Simulation summary

Within r²SCAN on r²SCAN+rVV10 geometries, a surface N atom (bonded to 3 Si; 2.0 Å below the adsorbate-free surface's top heavy atom; N-Si 1.73 to 1.75 Å) beside intact adsorbed O3 on bare (10$\bar{1}$0)-oriented β-Si$_3$N$_4$ surface (coverage 0.76 per nm²) (remark: a bond of the surface opens) is found to have a Bader effective charge of nitrogen in the ground state of -2.31 e and a Q$_{Bader}$ of N (final state, incl. core-hole charge) of -1.73 e.
Within DFT (r2SCAN), O on N's site next to Sc on Ga's site in wurtzite GaN (P63mc) (charge +1, atom: N with 3 Ga at 1.94 to 1.95 Å and 1 Sc at 2.06 Å, 2.1 Å from the defect) is found to have a ground-state partial charge on nitrogen from Bader analysis of -1.66 e and a Δq$_{Bader}$(N) relative to the pristine bulk of -0.05 e.